{"formula": "Ge₃Te₄", "sg": "#166", "case": "spin-orbit: if heavy", "xc": "the bands' velocities (r2SCAN, with PBEsol's spin-orbit correction)", "r2SCAN plasma frequency [eV]": 3.79}
{"formula": "YCuTe₂", "sg": "#156", "xc": "r²SCAN", "net magnetic moment μ [μB per atom]": 0.00}
{"formula": "MnBeB₃", "sg": "#11", "case": "(110) surface, treated as non-magnetic", "xc": "r²SCAN", "specific surface energy [J/m²]": 2.23}
{"formula": "Pb₄Sn₂VSbO₁₃", "sg": "#4", "xc": "r2SCANh", "average volume per atom [Å³ per atom]": 13.8}
{"formula": "MgGa₂SiAs₄", "sg": "#121", "xc": "r2SCANh", "ε∞": 9.65, "frequency of the softest optical mode at the Brillouin-zone center [1/cm]": 85, "highest zone-centre phonon wavenumber with the longitudinal-optical (LO) correction [1/cm]": 405}
{"formula": "ZnSi₇P₂", "sg": "#115", "xc": "HSE06", "theoretical band gap Eg [eV]": 0.81}
{"formula": "ordered CdIn₃SnAs₀.₅P₄.₅", "sg": "#5", "case": "(401) surface", "xc": "r2SCAN+rVV10", "specific surface energy [J/m²]": 0.89}
{"formula": "K₂Ba₃Ta₂W₂O₁₅", "sg": "#164", "case": "temperature: 300", "xc": "HSE06", "largest eigenvalue of the κl tensor at 300 K (HSE06 + BTE) [W/(m·K)]": 2.53, "HSE06-BTE average κ_lat at 300 K with no isotope scattering [W/(m·K)]": 1.93, "HSE06-BTE ratio of four-phonon to total scattering for heat-conducting modes at T = 300 K [%]": 11.5, "phonon MFP at 50% of cumulative κL at 300 K from the HSE06 Boltzmann transport equation [nm]": 5.6, "phonon thermal conductivity along a at 300 K from the BTE with HSE06 force constants [W/(m·K)]": 2.53, "lattice thermal conductivity along the b axis at 300 K from the Boltzmann transport equation with HSE06 [W/(m·K)]": 2.53}
{"formula": "Nb₃B₂", "sg": "#127", "xc": "r²SCAN", "K0 [GPa]": 245}
{"formula": "scheelite hafnium germanate", "case": "temperature: 300", "xc": "r²SCAN", "c-axis phonon thermal conductivity κph at T = 300 K (Boltzmann transport equation, r²SCAN meta-GGA) [W/(m·K)]": 9.65, "lattice heat conductivity over linear thermal expansivity (λ_lat/α) at 300 K with the r2SCAN functional [MW/m]": 2.63}
{"formula": "Rb3Cd7TlIn3Sb13", "sg": "Cm", "case": "temperature: 300", "xc": "r2SCAN+rVV10", "highest principal lattice thermal conductivity (LTC) at 300 K from an r2SCAN phonon BTE calculation [W/(m·K)]": 0.36, "κL (avg., isotopically pure, 300 K, r2SCAN-BTE) [W/(m·K)]": 0.35, "four-phonon contribution to the total scattering rate of heat-carrying phonons at 300 K (BTE, r2SCAN) [%]": 15.4, "MFP below which phonons contribute 50% of κ_lat at 300 K (r²SCAN, BTE) [nm]": 5.0, "lattice thermal conductivity κa at 300 K from r2SCAN BTE calculations [W/(m·K)]": 0.33, "lattice thermal conductivity along the b axis at 300 K (BTE, r2SCAN) [W/(m·K)]": 0.36}
{"formula": "CaBeSiO4", "sg": "Cc", "xc": "r²SCAN", "formation enthalpy [eV/atom]": -3.18}
{"formula": "beta-bismuth ferrite", "case": "gap: HSE06, wavelength: 496, thickness: 200", "xc": "r2SCAN+U with independent particles and HSE06's gap, at 496 nm", "refractive index at 496 nm (for photon energies below the direct gap)": 2.85, "optical birefringence at λ = 496 nm (provided ħω is below the direct bandgap)": 0.042}
{"formula": "MnTiO4", "sg": "Cmmm", "xc": "r²SCAN", "crystallographic density Dx [g/cm^3]": 4.70, "formation energy ΔEcp relative to the most competing phases [meV atom⁻¹]": 20, "cohesive energy [eV/atom]": 5.86}
{"formula": "ZnAl₃ZrN₅", "sg": "#160", "case": "temperature: 300", "xc": "Boltzmann equation in PET-MAD, on a structure that the potential relaxed and DFT didn't", "off-diagonal share of the lattice thermal conductivity at 300 K in an MLIP-based BTE calculation [%]": 0.78, "proportion of heat-carrying phonon scattering due to 4-phonon interactions at 300 K (Peierls-Boltzmann equation, machine-learning force field) [%]": 4.7, "phonon MFP at 50% of cumulative κL at 300 K from the Boltzmann transport equation with an MLIP [nm]": 37.1, "300 K lattice thermal conductivity (LTC) along a from the Peierls–Boltzmann equation using a machine-learned potential [W/(m·K)]": 37.42, "lattice thermal conductivity κb at 300 K from BTE calculations with an ML potential [W/(m·K)]": 37.42, "lattice thermal conductivity along the c axis at 300 K (BTE, MLIP) [W/(m·K)]": 10.73}
{"formula": "Sc₂GeSe₄", "sg": "#166", "xc": "r2SCAN+D4", "crystallographic density Dx [g/cm^3]": 4.76, "formation energy ΔEcp relative to the most competing phases [meV atom⁻¹]": 98}